{"compound": "Y2NiF8", "space_group": "C2/m", "system": "(110) surface, 11.0 Å film", "method": "HSEsol", "magnetic moment [μB per atom]": 0.18}
{"compound": "BaMnS₂O₈", "space_group": "#148", "system": "chlorine replacing oxygen (ClO) (3-fold site), sublattice concentration 1/32", "method": "r2SCAN", "lattice constant a [Å]": 5.042, "lattice constant c [Å]": 22.47, "change in volume per atom [%]": 4.350}
{"compound": "La₁₂InSn₃", "space_group": "#123", "system": "neutral tin-site vacancy (VSn) (site 2 of 2), supercell of 32 atoms", "method": "r2SCAN+D3(BJ)", "density of states within about 0.4 eV of the Fermi level [states/eV per atom]": 1.267}
{"compound": "MgI2", "space_group": "P3m1", "method": "r2SCAN+D3(BJ)+SOC", "hole mass (harmonic mean over directions) [m_e]": 0.618}
{"compound": "Bi₃PS₃", "space_group": "#11", "method": "mTASK", "remark": "doubtful", "hole mass (harmonic mean over directions) [m_e]": 0.125}
{"compound": "IrCoAl2", "system": "(110) film, about 10 Å thick, with Si for the outermost Al", "method": "PBEsol", "work function [eV]": 5.18}
{"compound": "Ca₂PdZn₃Al₄", "space_group": "#115", "system": "neutral calcium-site vacancy (VCa), 30 atoms per supercell, pure elements as reference", "method": "r2SCAN+SOC", "remark": "doubtful: it includes the strain energy of another functional's geometry", "formation energy [eV]": 3.28}
{"compound": "Pb₅Sn₃SeTe₇", "space_group": "#8", "system": "neutral lead-site vacancy (VPb) (site 2 of 5), 48 atoms per supercell, pure elements as reference", "method": "r2SCAN+rVV10", "remark": "doubtful: it includes the strain energy of another functional's geometry", "formation energy [eV]": 1.71}
{"compound": "Sn₅Si", "space_group": "#36", "method": "r2SCAN", "formation energy [eV per atom]": 0.16}
{"compound": "SrRuOsO₆", "space_group": "#149", "system": "(11-20) slab, film thickness 10.5 Å", "method": "PBEsol", "ionization energy [eV]": 4.74}
{"compound": "ScTaCr₄", "space_group": "#216", "system": "titanium replacing scandium (TiSc), sublattice concentration 1/4", "method": "HSE06", "density of states within about 0.4 eV of the Fermi level [states/eV per atom]": 0.379}
{"compound": "PbAl₂O₄", "space_group": "#40", "method": "HSE06", "formation energy [eV per atom]": -2.61}
{"compound": "In₂Al₅P₄As₃", "space_group": "#160", "system": "neutral indium-site vacancy (VIn) (site 2 of 2), 42 atoms per supercell, pure elements as reference", "method": "MS1", "remark": "doubtful: it includes the strain energy of another functional's geometry", "formation energy [eV]": 2.51}
{"compound": "CoAl₁₁", "space_group": "#164", "system": "gallium replacing cobalt (GaCo), sublattice concentration 1/4", "method": "HSE06", "remark": "doubtful", "substitution energy [eV]": 1.53}
{"compound": "YSc₃Ni₄", "space_group": "#166", "system": "(10-10) slab, film thickness 6.4 Å", "method": "GAM", "work function [eV]": 3.11}
{"compound": "CaHBr₂", "space_group": "#2", "system": "iodine replacing bromine (IBr) (site 2 of 2), sublattice concentration 1/16", "method": "r2SCAN", "substitution energy [eV]": 0.63}
{"compound": "Fe₃Se₄", "space_group": "#148", "experimental value": "Fe3Se4 (monoclinic, pseudo NiAs type, C2/m): ordered moment 2.27 μB (powder, for Fe, 4.2 K, Fe(2) site, 4(i), neutron diffraction)", "method": "HISS", "largest spin moment on one atom [μB]": 3.074}
{"compound": "Zr6AuSn2", "space_group": "P31m", "system": "neutral Sn-on-Zr antisite (4-fold site), 27-atom cell, from the pure elements", "method": "rMS-RPBEl", "remark": "doubtful: it includes the strain energy of another functional's geometry", "formation energy [eV]": 0.07}
{"compound": "ordered GaP₀.₆₂₅As₀.₃₇₅", "space_group": "#1", "system": "neutral phosphorus-site vacancy (VP) (site 5 of 5), supercell of 32 atoms", "method": "HSE06", "calculated widest gap near the Fermi level [eV]": 0.536, "calculated gap between filled and empty levels [eV]": 0.000}
{"compound": "In₄BiTe₃", "space_group": "#139", "method": "MS-PBEl", "density of states within about 0.4 eV of the Fermi level [states/eV per atom]": 0.361}
{"compound": "Ba2Sr3Ga5Sn", "space_group": "P-6m2", "system": "As substituting for Sn, 1 in 4", "method": "HSE06", "remark": "doubtful", "density of states within about 0.4 eV of the Fermi level [states/eV per atom]": 0.218}
{"compound": "Mg₂ScTaO₆", "space_group": "#146", "system": "neutral scandium-site vacancy (VSc), supercell of 40 atoms", "method": "HSE06", "calculated widest gap near the Fermi level [eV]": 3.146, "calculated gap between filled and empty levels [eV]": 2.412, "net spin moment of the cell [μB]": 3, "largest spin moment on one atom [μB]": 0.768}
{"compound": "Y₂Se₃", "space_group": "#70", "system": "(001) slab, film thickness 18.1 Å", "method": "r2SCAN", "calculated band gap [eV]": 1.87}
{"compound": "FeCo₂S₄", "space_group": "#141", "system": "copper replacing iron (CuFe), sublattice concentration 1/4", "method": "AM05", "density of states within about 0.4 eV of the Fermi level [states/eV per atom]": 0.700}